Simulation summary

With PBEsol, we obtain for RhWTi2 (space group P4/mmm, No. 123) a bulk modulus B_0 of 210 GPa.
Calculations on In2PtLi (space group Fm-3m, No. 225) with PBEsol yield a bulk modulus B_0 of 99 GPa.
Calculations on Cu2NiSi (space group I4/mmm, No. 139) with vdW-DF3-opt2 yield a bulk modulus B_0 of 180 GPa.
With HSE03, we obtain for TlZnAs3O6 (space group R3, No. 146) a bulk modulus B_0 of 19 GPa.
With PBEsol, we obtain for NiCo3RhNb (space group R3m, No. 160) a bulk modulus B_0 of 239 GPa.
Calculations on ScFrO2 (space group P6_3/mmc, No. 194) with PBEsol yield a bulk modulus B_0 of 101 GPa.
Calculations on Nb3HfN4 (space group Pmmm, No. 47) with PBEsol yield a bulk modulus B_0 of 322 GPa.
Calculations on CoNi2In2 (space group P3m1) with PET-OMat-S (machine-learned potential) yield a bulk modulus B_0 of 106 GPa.
With PET-MAD-S 1.6 (machine-learned potential), we obtain for PdRh2Sb (space group I4/mmm, No. 139) a bulk modulus B_0 of 179 GPa.
Calculations on Hg4TeSe3 (space group P-43m) with Stillinger-Weber (force field) yield a bulk modulus B_0 of 49 GPa.
With PBEsol, we obtain for PdNb3 (space group Pm-3n, No. 223) a bulk modulus B_0 of 203 GPa.
With PET-OMAD-S (machine-learned potential), we obtain for MoAuZn (space group P4mm) a bulk modulus B_0 of 174 GPa.
With PBEsol, we obtain for LaBiO2S (space group P3m1) a bulk modulus B_0 of 107 GPa.
With PBEsol, we obtain for Cd2Cs2OSe2 (space group C2/m, No. 12) a bulk modulus B_0 of 25 GPa.
Calculations on CoCr3Nb2 (space group R-3m, No. 166) with r2SCAN yield a bulk modulus B_0 of 242 GPa.
Calculations on Pb2ZnMgAs4 (space group I-4, No. 82) with MACE-MPA-0 (machine-learned potential) yield a bulk modulus B_0 of 50 GPa.
Calculations on WZr3N4 (space group Pmm2, No. 25) with PET-OMat-S (machine-learned potential) yield a bulk modulus B_0 of 267 GPa.
Calculations on TaWMo2 (space group Cmmm) with PBEsol yield a bulk modulus B_0 of 272 GPa.
Calculations on Ti2Zr3HfN6 (space group P-3m1, No. 164) with PET-OMat-S (machine-learned potential) yield a bulk modulus B_0 of 244 GPa.
With PET-OMAD-S (machine-learned potential), we obtain for molybdenum tetraboride (space group P6_3/mmc, No. 194) a bulk modulus B_0 of 261 GPa.
Calculations on Li2CaTiO4 (space group I-42m) with PBEsol yield a bulk modulus B_0 of 84 GPa.
Calculations on InCuSTe (space group I2_12_12_1, No. 24) with PBEsol yield a bulk modulus B_0 of 61 GPa.
Calculations on Ca2LiPO (space group P4/mmm, No. 123) with MACE-MPA-0 (machine-learned potential) yield a bulk modulus B_0 of 63 GPa.
Calculations on CaCd3F8 (space group Pm-3m) with r2SCAN yield a bulk modulus B_0 of 108 GPa.